Simulation summary

reaction Rh(EtCp)(cod)* → Rh(cyclo[C(CHCH3)CHCHCHCH])(cod)* + H* on Rh(111) precovered with 1.3 (EtCp) per nm², 1.57 nm² cell, cod: 1,5-cyclooctadiene / optB88-vdW//rev-vdW-DF2 (remark: the same calculation in rev-vdW-DF2 missed its lab check on clean surfaces' barriers) / transition-state energy relative to the adsorbed reactant: 0.60 eV / TS energy shift, covered minus clean surface, gas-referenced: 0.26 eV
underdense amorphous InGaZnO4 of density 4.75 g/cm³, O atom (bonded to 1 In, 1 Ga and 2 Zn; 3.24 Å from the defect) at an O vacancy (charge 0; the missing O was bonded to 1 Ga and 2 Zn; nearest metals Ga at 1.5 Å, Zn at 1.7 Å, Zn at 2.8 Å, In at 3.1 Å and Ga at 3.6 Å) / r2SCAN (remark: such values missed their lab check; a learned potential made the glass; the sign means little, as η is near 1) / NQCC C_Q for ¹⁷O: 1.57 MHz / η_Q: 0.91